Calculated properties

CuCdGaS3(010) (space group Cm) was studied in band alignment (HSE06, as a correction to r²SCAN+rVV10), where its height of the HSE06 conduction band edge above the water reduction level at pH 7 equals -0.14 eV, its HSE06 driving force for water oxidation at pH 7 equals 0.38 eV and its HSE06 limiting driving force for water splitting at pH 7 on the most stable surface equals -0.14 eV.
N6SO2(20-1) (space group C2/c) was studied in r²SCAN+rVV10, where its surface energy γ equals 0.11 J/m².
Within PBEsol, Sc5Bi4Te (space group I4/m) (remark: 100% if the elements aren't told apart) is found to have an area fraction of the dominant facet family in the Wulff shape of 67 %.
Within r2SCAN, TmPd15In4 (space group P4/mmm) is found to have a heat of formation of -0.57 eV per atom.